tetragonal intermetallic LiPd₂Tl (I4/mmm), r2SCAN structure
functional: HSE06 + Boltzmann transport with a constant mean free path
remark: not checked against measurements
orbital magnetoresistance with the field perpendicular to the current (three-axis average, field × mean free path = 100 T nm): 0.62 %
orbital magnetoresistance with the field perpendicular to the current (three-axis average, field × mean free path = 1000 T nm): 21 %
longitudinal orbital magnetoresistance Δρ/ρ at Bℓ = 100 T nm, averaged over three axes: 0.34 %
longitudinal orbital magnetoresistance Δρ/ρ at Bℓ = 1000 T nm, averaged over three axes: 9.3 %

trigonal intermetallic Rb₂Hg₇ (P3̄m1), r2SCAN structure
functional: HSE06 + Boltzmann transport with a constant mean free path
remark: not checked against measurements
orbital magnetoresistance with the field perpendicular to the current (three-axis average, field × mean free path = 100 T nm): 3.1 %
orbital magnetoresistance with the field perpendicular to the current (three-axis average, field × mean free path = 1000 T nm): 71 %
longitudinal orbital magnetoresistance Δρ/ρ at Bℓ = 100 T nm, averaged over three axes: 1.3 %
longitudinal orbital magnetoresistance Δρ/ρ at Bℓ = 1000 T nm, averaged over three axes: 22 %